DFT results

r2SCAN predicts that HfZrTa₄ (space group #216) has a C11 of 174 GPa, a C12 of 138 GPa and a C44 of 23.1 GPa.
r²SCAN+rVV10 predicts that CH₇CuN₉ (space group #15) has a C46 of 8.5 GPa.
r²SCAN+U predicts that Fe2IrO6 (space group P42/mnm) has a C11 of 249 GPa, a C12 of 186 GPa, a C13 of 147 GPa, a C33 of 335 GPa, a C44 of 103 GPa and a C66 of 161 GPa.
r2SCAN gives Sr₄Ag₃Zn (space group #25) a C44 of 18.3 GPa, a C55 of 16.3 GPa and a C66 of 17.6 GPa.
r²SCAN+rVV10 predicts that Cs2Li2PaTe4 (space group C2/m) has a C46 of 1.7 GPa.
r2SCAN gives Li2GdIO6 (space group R-3) a C15 of -21.9 GPa.
r2SCAN predicts that ScPd₄Pt (space group #65) has a C11 of 220 GPa, a C12 of 162 GPa, a C13 of 153 GPa, a C22 of 220 GPa, a C23 of 153 GPa and a C33 of 227 GPa.
r2SCAN predicts that Cr₇Mn (space group #166) has a C11 of 225 GPa, a C12 of 8.4 GPa, a C13 of 11.2 GPa, a C33 of 218 GPa, a C44 of 111 GPa and a C14 of 5.6 GPa.
r2SCAN gives SbP₂O₇ (space group #14) a C46 of -1.1 GPa.
r²SCAN+rVV10 predicts that MgMnSe2 (space group Pna21) has a C44 of 13.4 GPa, a C55 of 13.6 GPa and a C66 of 14.6 GPa.
r2SCAN predicts that Ca₂NiPd₃ (space group #166) has a C11 of 170 GPa, a C12 of 77.1 GPa, a C13 of 65.2 GPa, a C33 of 176 GPa, a C44 of 35.0 GPa and a C14 of 6.8 GPa.
r2SCAN predicts that ZrTaP (space group Pnma) has a C11 of 323 GPa, a C12 of 155 GPa, a C13 of 92.0 GPa, a C22 of 293 GPa, a C23 of 126 GPa and a C33 of 345 GPa.
r2SCAN predicts that RhPt (space group P4/mmm) has a C11 of 429 GPa, a C12 of 185 GPa, a C13 of 222 GPa, a C33 of 393 GPa, a C44 of 141 GPa and a C66 of 97.7 GPa.
r2SCAN gives Ag₂PdSn (space group #216) a C11 of 116 GPa, a C12 of 113 GPa and a C44 of 53.1 GPa.
r2SCAN gives Sc₃Ru₃SiP₂ (space group #189) a C11 of 334 GPa, a C12 of 108 GPa, a C13 of 114 GPa, a C33 of 294 GPa and a C44 of 106 GPa.
r2SCAN gives Hf₃ZrGe₂ (space group #42) a C11 of 266 GPa, a C12 of 74.1 GPa, a C13 of 74.4 GPa, a C22 of 259 GPa, a C23 of 84.5 GPa and a C33 of 249 GPa.
r2SCAN gives La4AuO7 (space group C2/m) a C46 of -20.4 GPa.
r2SCAN predicts that La₃NiC₄ (space group #12) has a C44 of 52.7 GPa, a C55 of 35.0 GPa, a C66 of 7.6 GPa, a C15 of -30.8 GPa, a C25 of 3.3 GPa and a C35 of 12.8 GPa.
r²SCAN+rVV10 predicts that La₂Se₃ (space group #62) has a C44 of 38.8 GPa, a C55 of 36.3 GPa and a C66 of 33.2 GPa.
r²SCAN+U gives triplite-type Co₂(PO₄)F (space group #15) a C44 of 57.1 GPa, a C55 of 52.3 GPa, a C66 of 43.1 GPa, a C15 of -4.6 GPa, a C25 of -9.7 GPa and a C35 of 9.1 GPa.
r2SCAN gives Pr₂Te₄O₁₁ (space group #15) a C11 of 144 GPa, a C12 of 33.1 GPa, a C13 of 33.5 GPa, a C22 of 93.6 GPa, a C23 of 39.2 GPa and a C33 of 70.5 GPa.
r2SCAN predicts that YMg5Pd (space group Cmcm) has a C11 of 68.2 GPa, a C12 of 45.7 GPa, a C13 of 50.0 GPa, a C22 of 85.5 GPa, a C23 of 32.9 GPa and a C33 of 64.3 GPa.
r2SCAN gives TmTl₃ (space group #221) a C11 of 69.6 GPa, a C12 of 48.8 GPa and a C44 of 19.8 GPa.
r²SCAN+rVV10 gives Zn(N₃)₂ (space group #14) a C46 of 0.9 GPa.